Q: What does optB88-vdW on rev-vdW-DF2 geometries give for an ordered monolayer of C6H6O (R-OH → RO* + ½ H2, R = phenyl) on pristine Al(111) (molecular coverage 4.84 nm⁻², 2 per periodic cell) (remark: not checked against measurements; noisy by about 0.05 eV)?
A: The work function of the uncoated surface is 4.21 eV.

Task: estimate the r2SCAN+rVV10 on rev-vdW-DF2 geometries result for an ordered monolayer of the carboxylic acid C9H18O2 (R-COOH → RCOO* + ½ H2, R = octyl) on pristine Nb(110) (molecular coverage 4.34 nm⁻², 1 per periodic cell) (remark: not checked against measurements).
Answer: work function of the uncoated surface 4.68 eV

Q: What does rev-vdW-DF2 give for an ordered monolayer of the thiol C12H26S (R-SH → RS* + ½ H2, R = dodecyl) on clean β-Mo$_{2}$N(001) slab (molecular coverage 3.69 nm⁻², 2 per periodic cell) (remark: not checked against measurements; r2SCAN+rVV10's magnetism here may be an artefact)?
A: The work function of the uncoated surface is 4.14 eV.

Q: What does optB88-vdW on rev-vdW-DF2 geometries give for an ordered monolayer of the alcohol C18H38O (R-OH → RO* + ½ H2, R = octadecyl) on pristine Pt(111) (molecular coverage 3.75 nm⁻², 1 per periodic cell) (remark: not checked against measurements; noisy by about 0.05 eV)?
A: The work function of the uncoated surface is 6.00 eV.

Task: estimate the r2SCAN+rVV10 on rev-vdW-DF2 geometries result for an ordered monolayer of the thiol C4H10S (R-SH → RS* + ½ H2, R = butyl) on clean θ-TaN(0001) (Ta-terminated) (molecular coverage 4.48 nm⁻², 1 per periodic cell) (remark: not checked against measurements).
Answer: work function of the uncoated surface 5.25 eV

Task: estimate the rev-vdW-DF2 result for an ordered monolayer of the thiol C2H6S (R-SH → RS* + ½ H2, R = ethyl) on pristine Ir(111) (molecular coverage 4.49 nm⁻², 2 per periodic cell) (remark: not checked against measurements).
Answer: work function of the uncoated surface 5.79 eV

Task: estimate the optB88-vdW on rev-vdW-DF2 geometries result for an ordered monolayer of the phosphonic acid C10H6F17O3P (R-PO(OH)2 → RPO3* + H2, R = 1H,1H,2H,2H-perfluorodecyl) on pristine Co(0001) (molecular coverage 2.72 nm⁻², 1 per periodic cell) (remark: not checked against measurements; noisy by about 0.05 eV).
Answer: work function of the uncoated surface 5.23 eV

Q: What does optB88-vdW on rev-vdW-DF2 geometries give for an ordered monolayer of the thiol C6H6S (R-SH → RS* + ½ H2, R = phenyl) on pristine Ni(111) (molecular coverage 4.81 nm⁻², 2 per periodic cell) (remark: not checked against measurements; noisy by about 0.05 eV)?
A: The work function of the uncoated surface is 5.38 eV.

Task: estimate the optB88-vdW on rev-vdW-DF2 geometries result for an ordered monolayer of the carboxylic acid C12H25NO2 (R-COOH → RCOO* + ½ H2, R = 11-aminoundecyl) on bare (110)-oriented NiAl surface (molecular coverage 3.46 nm⁻², 2 per periodic cell) (remark: not checked against measurements; noisy by about 0.05 eV).
Answer: work function of the uncoated surface 4.88 eV

Task: estimate the rev-vdW-DF2 result for an ordered monolayer of the alcohol C12H26O (R-OH → RO* + H*, R = dodecyl, H* on a surface anion) on bare RuO2(110) (3.4 molecules per nm², 2 per cell) (remark: not checked against measurements; r2SCAN+rVV10's magnetism here may be an artefact).
Answer: work function of the uncoated surface 5.67 eV

Task: estimate the BEEF-vdW on rev-vdW-DF2 geometries result for an ordered monolayer of the thiol C10H5F17S (R-SH → RS* + ½ H2, R = 1H,1H,2H,2H-perfluorodecyl) on pristine Cu(110) (molecular coverage 3.72 nm⁻², 2 per periodic cell) (remark: not checked against measurements).
Answer: work function of the uncoated surface 4.66 eV

Q: What does optB88-vdW on rev-vdW-DF2 geometries give for an ordered monolayer of the thiol C12H26S (R-SH → RS* + ½ H2, R = dodecyl) on bare (100)-oriented ZrN surface (molecular coverage 3.82 nm⁻², 2 per periodic cell) (remark: not checked against measurements; noisy by about 0.05 eV)?
A: The work function of the uncoated surface is 2.70 eV.